Relaxed structures from a DFT study of an ordered monolayer of the alkyne C20H38 (Ge-H* + R-C≡CH → Ge-CH=CHR*, R = octadecyl) on Ge(111), with one H on each top Ge atom

They can include metastable forms, forms that only their symmetry keeps from distorting, and reference structures, such as a clean host or a free molecule. Many lattices were held, and may come from another functional. Learned potentials proposed many of the starting structures, and made any amorphous part.

A slab (40 C, 18 Ge and 82 H atoms), relaxed in rev-vdW-DF2 with the first 9 atoms held:
140
Lattice="1.9999 10.3921 0 -3.9999 0 0 0 0 54" pbc="T T F"
H 0 0 1
H -2 3.464 1
H 0 6.928 1
Ge 0 0 2.541
Ge -2 3.464 2.541
Ge 0 6.928 2.541
Ge 0 2.309 3.358
Ge -2 5.773 3.358
Ge 0 9.237 3.358
Ge -0.001 2.293 5.824
Ge -2.016 5.752 5.82
Ge -0.003 9.22 5.815
Ge -2.003 8.061 6.645
Ge -2.001 1.134 6.663
Ge -0.02 4.6 6.674
Ge -2.035 1.107 9.128
Ge -0.047 4.592 9.146
Ge -2.007 8.04 9.1
Ge -2.054 3.418 9.93
Ge 1.962 10.338 9.936
Ge -0.004 6.904 9.951
H -2.072 3.41 11.496
C 0.115 6.975 11.903
C -1.885 10.272 11.886
H -0.529 5.004 12.308
H 0.492 7.923 12.31
H -1.127 9.571 12.267
H -1.306 1.361 12.412
C -0.167 5.954 12.726
C -0.548 0.646 12.763
C -0.301 0.625 14.242
H -2.931 2.309 14.21
C -0.013 5.959 14.222
H 1.37 7.615 14.384
H 0.709 5.16 14.493
H -1.556 10.234 14.476
H -0.595 2.745 14.617
H -0.322 8.064 14.622
H -0.971 5.628 14.677
H -1.23 0.344 14.778
C 0.185 1.977 14.788
C 0.425 7.278 14.851
C -3.469 1.906 16.276
H -2.162 3.634 16.296
H -2.673 1.15 16.426
C 0.617 7.176 16.365
H -2.066 8.884 16.513
H -2.614 6.41 16.584
H -0.346 1.53 16.838
H 0.171 3.982 16.771
H -0.317 6.808 16.836
H 0.236 9.256 16.832
C -3.018 3.236 16.878
C 1.025 8.498 17.014
C -2.622 3.123 18.351
H -1.368 4.888 18.396
H -1.795 2.393 18.453
C 1.289 8.392 18.516
H -1.434 10.133 18.626
H -1.909 7.649 18.693
H -3.469 2.698 18.924
H 0.96 5.175 18.891
H -1.129 0.068 19
C -2.205 4.453 18.978
H 0.389 7.992 19.024
C 1.684 9.723 19.155
C -1.793 4.329 20.444
H -0.948 3.617 20.529
H -0.578 6.12 20.499
C -2.005 9.618 20.647
H -2.734 0.974 20.738
H -1.19 8.883 20.798
H -2.624 3.878 21.02
H -2.251 6.366 21.011
H -0.425 1.291 21.141
C -1.4 5.661 21.083
H 1.115 9.206 21.18
C -3.605 0.558 21.28
C -0.972 5.532 22.545
H -0.113 4.836 22.616
H 0.219 7.339 22.61
C -3.269 0.449 22.768
H -1.988 2.19 22.855
H -0.453 10.105 22.903
H -1.79 5.061 23.125
H -1.458 7.56 23.124
C -0.598 6.866 23.191
H -0.141 0.036 23.313
H 0.324 2.516 23.268
C -2.859 1.778 23.401
H 0.697 6.043 24.719
C -0.168 6.733 24.652
H 1.009 8.548 24.724
C -2.516 1.661 24.885
H -1.704 0.919 25.015
H -1.223 3.393 24.979
H -0.982 6.253 25.23
H -0.667 8.755 25.245
C 0.198 8.066 25.305
H -3.388 1.25 25.433
H -2.907 3.729 25.397
C -2.096 2.985 25.524
H -2.501 7.234 26.821
C 0.635 7.926 26.763
H 1.822 9.735 26.847
C -1.751 2.857 27.008
H -0.938 2.115 27.13
H -0.459 4.591 27.113
H -0.176 7.443 27.343
C 1.007 9.253 27.424
H 0.146 9.947 27.367
H -2.144 4.92 27.536
H -2.622 2.443 27.552
C -1.331 4.177 27.656
H -1.694 8.409 28.934
C 1.442 9.099 28.881
H -3.377 0.518 28.985
C -0.985 4.037 29.138
H -0.175 3.291 29.254
H 0.311 5.766 29.256
H -1.052 0.72 29.508
H 0.63 8.609 29.453
C -0.19 0.028 29.557
H -1.858 3.621 29.678
H -1.372 6.096 29.682
C -0.561 5.35 29.797
C -1.749 10.255 31.013
H -2.567 1.693 31.125
H -0.889 9.561 31.05
C -0.211 5.202 31.278
H 0.598 4.457 31.385
H 1.082 6.954 31.404
H 1.442 9.766 31.586
C -3.372 1.184 31.682
H -0.232 1.872 31.72
H -1.08 4.785 31.82
C 0.214 6.52 31.926
H -0.6 7.262 31.887
H -3.019 1.03 32.714
H 0.492 6.384 32.984

A slab (40 C, 18 Ge and 82 H atoms), relaxed in rev-vdW-DF2 with the first 9 atoms held:
140
Lattice="1.9999 10.3921 0 -3.9999 0 0 0 0 54" pbc="T T F"
H 0 0 1
H -2 3.464 1
H 0 6.928 1
Ge 0 0 2.541
Ge -2 3.464 2.541
Ge 0 6.928 2.541
Ge 0 2.309 3.358
Ge -2 5.773 3.358
Ge 0 9.237 3.358
Ge -0.002 2.305 5.821
Ge -1.997 5.771 5.815
Ge -0.006 9.238 5.821
Ge -2.003 1.155 6.674
Ge 0.003 4.616 6.652
Ge -2.007 8.08 6.655
Ge -2.009 1.159 9.145
Ge -0.024 4.615 9.109
Ge -2.036 8.053 9.114
Ge 1.989 10.362 9.912
Ge -2.025 3.476 9.955
Ge -0.041 6.911 9.95
H -2.009 10.324 11.476
C -1.909 3.524 11.918
C 0.018 6.849 11.908
H -0.42 2.036 12.083
H 0.144 5.851 12.344
H -0.176 8.921 12.273
H -2.532 4.257 12.448
C -1.056 2.759 12.613
C -0.032 7.922 12.709
C -0.829 2.808 14.095
H -0.03 0.801 14.184
C 0.122 7.905 14.206
H 0.14 3.315 14.282
H -2.54 6.218 14.325
H 0.87 8.677 14.479
H -1.734 0.908 14.646
H -1.603 3.428 14.585
H -0.238 5.801 14.593
C -0.757 1.42 14.746
H -0.824 8.258 14.67
C 0.53 6.567 14.816
C -0.343 1.49 16.215
H -3.392 2.051 16.292
C 0.747 6.638 16.328
H -1.439 9.919 16.296
H -1.851 4.994 16.433
H -2.507 7.423 16.556
H 0.467 4.523 16.704
H -1.089 2.082 16.782
H -0.191 6.958 16.823
H 0.876 9.956 16.835
C -0.17 0.124 16.878
C -2.789 5.311 16.931
C -3.7 0.221 18.33
H -2.758 0.804 18.369
C -2.561 5.373 18.441
H -0.739 8.675 18.404
H -1.141 3.745 18.543
H -1.823 6.166 18.669
H -2.819 3.254 18.807
H -0.439 0.8 18.917
H 0.5 5.682 18.941
C -2.083 4.05 19.038
H 1.583 8.669 18.963
C -1.477 9.254 18.995
C -0.994 9.362 20.441
C -1.862 4.111 20.55
H -0.006 7.438 20.508
H -0.061 9.959 20.471
H -0.433 2.488 20.656
H -1.13 4.909 20.781
H -2.109 1.991 20.922
H -2.806 4.413 21.046
H -1.736 9.931 21.034
H -1.679 7.41 21.081
C -0.746 8.008 21.105
C -1.377 2.791 21.151
C -0.252 8.12 22.547
H 0.741 6.199 22.619
H 0.68 8.718 22.57
C -1.156 2.859 22.662
H -3.723 1.24 22.767
H -0.427 3.662 22.889
H -1.396 0.742 23.048
H -0.992 8.691 23.144
H -2.1 3.159 23.157
H -0.932 6.168 23.19
C -0.001 6.768 23.214
C -0.664 1.544 23.267
H -2.518 4.963 24.738
C 0.49 6.885 24.656
H 1.422 7.483 24.679
C -0.431 1.62 24.776
H -1.005 10.387 24.884
H 0.304 2.421 24.993
H -0.251 7.458 25.249
H 1.321 9.898 25.175
H -1.37 1.928 25.277
H -0.193 4.936 25.305
C 0.739 5.535 25.329
C 0.058 0.306 25.386
C -2.774 5.659 26.772
H -1.843 6.257 26.794
C -3.703 0.391 26.894
H -1.781 3.738 26.864
H -0.285 9.152 27.009
H -2.965 1.191 27.103
H -1.96 8.674 27.313
H -0.639 0.707 27.395
H 0.545 3.712 27.431
H 0.483 6.234 27.361
C -2.525 4.312 27.451
C -1.218 9.472 27.513
C -2.037 4.446 28.894
H -1.107 5.048 28.912
H -1.038 2.529 28.999
C -0.972 9.571 29.019
H 0.427 7.923 29.139
H -0.226 10.366 29.216
H -2.781 5.023 29.477
H -1.25 7.471 29.468
H -1.903 9.9 29.519
H -2.712 2.501 29.563
C -1.785 3.105 29.582
C -0.496 8.263 29.65
C -1.298 3.244 31.025
H -0.373 3.85 31.037
H -0.287 1.316 31.142
C -0.227 8.372 31.152
H 1.153 6.689 31.286
H 0.536 9.153 31.326
H -2.043 3.817 31.608
H -1.959 1.292 31.746
C -1.039 1.898 31.701
H -0.534 6.272 31.659
H -1.143 8.725 31.662
C 0.234 7.054 31.773
H -0.669 2.022 32.731
H 0.445 7.161 32.849

A slab (40 C, 18 Ge and 82 H atoms), relaxed in rev-vdW-DF2 with the first 9 atoms held:
140
Lattice="1.9999 10.3921 0 -3.9999 0 0 0 0 54" pbc="T T F"
H 0 0 1
H -2 3.464 1
H 0 6.928 1
Ge 0 0 2.541
Ge -2 3.464 2.541
Ge 0 6.928 2.541
Ge 0 2.309 3.358
Ge -2 5.773 3.358
Ge 0 9.237 3.358
Ge -0.01 2.286 5.813
Ge -1.993 5.775 5.816
Ge -0.002 9.219 5.834
Ge 0.008 4.6 6.613
Ge -2.014 1.138 6.668
Ge -2.003 8.073 6.708
Ge -2.001 1.141 9.134
Ge 0.028 4.608 9.054
Ge -2.012 8.07 9.195
Ge -1.968 3.473 9.882
Ge -0.002 0.01 9.988
Ge -0.016 6.872 9.964
H -1.957 3.55 11.444
C -0.123 0.131 11.943
C -0.119 6.505 11.886
H -2.614 1.583 12.245
H 0.58 5.749 12.273
H -1.751 7.774 12.27
H 1.094 9.909 12.413
C -3.387 0.955 12.707
C -1.055 7.032 12.686
C -1.296 6.711 14.136
C -3.525 1.095 14.194
H -0.798 2.857 14.211
H -2.096 5.945 14.214
H -3.074 3.224 14.37
H 1.393 8.397 14.358
H -0.298 0.397 14.558
H -0.396 6.259 14.591
H -2.572 0.785 14.675
C 0.139 2.512 14.689
H -0.937 8.725 14.822
C -1.738 7.965 14.893
C -0.009 2.528 16.212
H -1.364 4.211 16.36
H 1.071 7.011 16.431
C -2.114 7.759 16.357
H 0.619 9.51 16.421
H -0.759 1.767 16.501
H 0.339 4.642 16.567
H -3.056 2.194 16.671
C -0.415 3.87 16.818
H -1.258 7.332 16.912
C 1.446 9.069 17.013
H -1.722 9.797 16.95
C -0.582 3.791 18.338
H -2.162 0.378 18.47
H -1.958 5.448 18.522
H 0.144 8.25 18.539
C 1.004 8.944 18.469
H -1.329 3.008 18.577
H 0.368 3.449 18.794
H -0.263 5.891 18.755
H -0.501 0.578 19.039
C -1.011 5.106 18.984
H -2.185 8.483 19.064
C 0.625 10.291 19.087
C -1.198 5.011 20.498
C 0.144 10.19 20.533
H -2.924 1.683 20.551
H -0.757 9.547 20.578
H -1.937 4.219 20.727
H -2.597 6.65 20.651
H -0.911 7.118 20.903
H -0.248 4.683 20.967
H -1.261 1.786 21.141
C -1.652 6.326 21.13
H 0.914 9.675 21.139
C -2.169 1.153 21.166
H -3.594 0.429 22.626
C -2.672 1.043 22.605
C -1.859 6.246 22.642
H 0.311 2.955 22.653
H 0.722 7.873 22.765
H -2.594 5.45 22.871
H -1.599 8.361 23.025
H -0.913 5.934 23.128
H -1.927 0.49 23.21
C -2.95 2.394 23.262
H -2.026 3.004 23.252
C -2.333 7.564 23.255
H -0.393 1.672 24.704
C -3.463 2.273 24.696
H -0.457 4.195 24.762
C -2.549 7.492 24.766
H 0.027 9.118 24.872
H 0.719 6.692 24.993
H 1.702 9.607 25.161
H -2.729 1.702 25.299
H -1.605 7.187 25.258
C 0.273 3.62 25.367
H -2.795 4.219 25.367
C 0.965 8.808 25.374
H -1.182 2.897 26.796
C -0.247 3.491 26.798
H -1.235 5.415 26.883
C 0.727 8.724 26.881
H -0.695 10.352 26.99
H -0.008 7.922 27.091
H -1.023 0.441 27.305
H 0.479 2.908 27.399
H -2.336 8.412 27.383
C -0.504 4.834 27.48
H 0.43 5.43 27.48
C 0.235 10.033 27.499
H -1.949 4.096 28.911
C -1.016 4.693 28.913
H -2.007 6.614 29.012
C -0.021 9.929 29.002
H -3.426 1.179 29.122
H -0.767 9.133 29.19
H -1.753 1.637 29.458
H -0.285 4.109 29.506
H 0.907 9.599 29.508
C -2.504 0.842 29.635
C -1.274 6.031 29.605
H -0.343 6.63 29.607
H -2.718 5.286 31.028
C -1.789 5.885 31.038
C -2.779 0.726 31.136
H 1.22 7.825 31.145
H -0.171 2.399 31.261
H -1.535 10.33 31.304
H -1.862 0.381 31.65
H -1.059 5.304 31.631
H -2.492 2.827 31.657
C -2.05 7.229 31.718
C -3.255 2.038 31.758
H -1.124 7.822 31.793
H -2.45 7.1 32.736
H -3.48 1.925 32.83

A slab (20 C, 12 Ge and 42 H atoms), relaxed in rev-vdW-DF2 with the first 6 atoms held:
74
Lattice="0 6.9281 0 -3.9999 0 0 0 0 54" pbc="T T F"
H 0 0 1
H -2 3.464 1
Ge 0 0 2.541
Ge -2 3.464 2.541
Ge 0 2.309 3.358
Ge -2 5.773 3.358
Ge -3.992 2.296 5.82
Ge -2.007 5.765 5.817
Ge -1.991 1.139 6.67
Ge -0.009 4.603 6.652
Ge -2.028 1.111 9.138
Ge -0.028 4.591 9.11
Ge -2.032 3.434 9.913
Ge -0.03 6.878 9.961
H -2.04 3.495 11.476
C -3.839 6.924 11.91
H -1.318 1.459 12.266
H -3.022 6.321 12.333
C -0.513 0.847 12.698
H -2.919 2.815 13.657
H -0.601 3.262 13.935
C -0.206 1.137 14.137
C -3.789 2.609 14.309
H -3.405 0.467 14.498
H -1.098 0.947 14.768
H -2.198 4.679 15.227
H -3.884 5.099 15.545
C -3.449 2.99 15.749
C -3.052 4.459 15.898
H -2.626 2.347 16.117
H -0.317 2.776 16.404
H -1.425 6.526 16.82
H -3.108 0.031 17.143
C -2.686 4.844 17.332
C -2.281 6.31 17.489
H -1.86 4.197 17.686
H -3.545 4.63 17.999
H -0.647 1.441 18.412
H -2.329 1.874 18.738
C -1.908 6.687 18.924
C -1.501 1.224 19.083
H -1.082 6.036 19.271
H -2.765 6.471 19.592
H -3.873 3.29 19.997
H -1.557 3.715 20.326
C -1.126 1.603 20.516
C -0.725 3.07 20.671
H -0.296 0.956 20.861
H -1.979 1.384 21.187
H -3.115 5.152 21.583
H -0.802 5.56 21.919
C -0.349 3.451 22.102
C -3.962 4.922 22.258
H -3.511 2.813 22.444
H -1.197 3.223 22.776
H -2.353 0.077 23.18
H -0.04 0.482 23.517
C -3.585 5.301 23.69
C -3.2 6.772 23.854
H -2.746 4.662 24.029
H -0.433 5.069 24.364
H -1.588 1.92 24.784
H -3.275 2.327 25.114
C -2.823 0.217 25.288
C -2.439 1.687 25.455
H -1.982 6.507 25.623
H -3.668 6.908 25.963
H -0.808 3.772 26.38
H -2.49 4.201 26.761
C -2.064 2.063 26.889
C -1.66 3.53 27.036
H -1.236 1.412 27.228
H -2.916 1.843 27.558
H -1.365 3.771 28.07

A slab (20 C, 12 Ge and 42 H atoms), relaxed in rev-vdW-DF2 with the first 6 atoms held:
74
Lattice="0 6.9281 0 -3.9999 0 0 0 0 54" pbc="T T F"
H 0 0 1
H -2 3.464 1
Ge 0 0 2.541
Ge -2 3.464 2.541
Ge 0 2.309 3.358
Ge -2 5.773 3.358
Ge 0 2.324 5.82
Ge -2.015 5.778 5.821
Ge -1.999 1.159 6.648
Ge -0.017 4.629 6.679
Ge -2.005 1.169 9.103
Ge -0.031 4.659 9.15
Ge -2.033 3.467 9.92
Ge -0.001 0.048 9.964
H -2.038 3.387 11.482
C -3.846 0.007 11.922
H -1.232 5.37 12.213
H -3.098 0.671 12.38
C -0.491 6.035 12.679
H -2.873 4.118 13.672
H -0.548 3.618 13.888
C -0.222 5.751 14.126
C -3.769 4.29 14.298
H -3.45 6.441 14.512
H -1.135 5.913 14.734
H -2.179 2.235 15.225
H -3.865 1.786 15.506
C -3.464 3.899 15.741
C -3.049 2.434 15.882
H -2.66 4.548 16.139
H -0.352 4.092 16.374
H -1.446 0.353 16.8
H -3.132 6.855 17.12
C -2.701 2.038 17.317
C -2.302 0.572 17.469
H -1.878 2.681 17.684
H -3.567 2.251 17.975
H -0.694 5.422 18.389
H -2.379 5.008 18.725
C -1.934 0.19 18.902
C -1.542 5.651 19.064
H -1.102 0.833 19.25
H -2.789 0.416 19.57
H -3.933 3.572 19.98
H -1.619 3.167 20.325
C -1.163 5.276 20.496
C -0.778 3.806 20.658
H -0.325 5.915 20.833
H -2.011 5.508 21.171
H -3.182 1.716 21.572
H -0.869 1.326 21.929
C -0.394 3.432 22.09
C -0.02 1.959 22.254
H -3.548 4.066 22.421
H -1.235 3.673 22.769
H -2.434 6.79 23.172
H -0.122 6.414 23.536
C -3.631 1.589 23.685
C -3.268 0.114 23.856
H -2.78 2.219 24.009
H -0.469 1.84 24.365
H -1.68 4.949 24.768
H -3.366 4.57 25.133
C -2.875 6.674 25.287
C -2.513 5.198 25.454
H -2.018 0.371 25.604
H -3.706 0.002 25.973
H -0.891 3.096 26.349
H -2.57 2.688 26.759
C -2.114 4.82 26.882
C -1.728 3.348 27.022
H -1.271 5.459 27.202
H -2.948 5.053 27.569
H -1.417 3.1 28.05

A slab (20 C, 12 Ge and 42 H atoms), relaxed in rev-vdW-DF2 with the first 6 atoms held:
74
Lattice="0 6.9281 0 -3.9999 0 0 0 0 54" pbc="T T F"
H 0 0 1
H -2 3.464 1
Ge 0 0 2.541
Ge -2 3.464 2.541
Ge 0 2.309 3.358
Ge -2 5.773 3.358
Ge -3.995 2.306 5.824
Ge -2.003 5.781 5.814
Ge -0.004 4.618 6.637
Ge -1.994 1.152 6.686
Ge -3.974 4.578 9.084
Ge -1.99 1.124 9.165
Ge -1.972 3.44 9.937
Ge -3.99 6.869 9.94
H -3.998 6.839 11.507
C -2.165 3.712 11.859
H -2.324 4.77 12.108
H -2.103 1.73 12.6
C -2.252 2.795 12.832
H -3.792 4.851 13.857
H -2.109 5.218 14.249
C -2.593 3.108 14.267
C -2.96 4.568 14.53
H -3.432 2.45 14.571
H -1.747 2.805 14.92
H -0.508 6.634 15.456
H -2.826 0.044 15.874
C -3.356 4.878 15.972
C -3.701 6.356 16.163
H -0.22 4.252 16.269
H -2.531 4.602 16.657
H -1.213 1.584 17.035
H -3.529 1.872 17.488
C -0.126 6.722 17.584
C -0.427 1.283 17.757
H -1.016 6.129 17.869
H -3.328 6.427 18.293
H -1.911 3.473 18.619
H -0.227 3.722 19.095
C -0.872 1.657 19.171
C -1.141 3.151 19.348
H -1.781 1.084 19.436
H -0.095 1.339 19.895
H -2.614 5.35 20.205
H -0.933 5.584 20.695
C -1.597 3.523 20.759
C -1.854 5.019 20.94
H -2.516 2.959 21.01
H -0.832 3.193 21.489
H -3.339 0.289 21.797
H -1.657 0.524 22.281
C -2.318 5.391 22.347
C -2.576 6.887 22.529
H -3.239 4.826 22.592
H -1.558 5.06 23.082
H -0.056 2.158 23.402
C -3.036 0.327 23.939
H -2.372 2.387 23.881
C -3.291 1.822 24.13
H -3.956 6.69 24.185
H -2.274 6.92 24.669
H -0.773 4.011 25.004
C -3.747 2.185 25.543
H -3.091 4.249 25.485
C -0.008 3.68 25.733
H -0.666 1.619 25.788
H -2.984 1.85 26.273
H -1.521 5.877 26.61
C -0.468 4.044 27.145
H -3.84 6.135 27.125
C -0.746 5.537 27.317
H -1.377 3.464 27.389
H -3.7 3.723 27.873
H -1.096 5.773 28.334
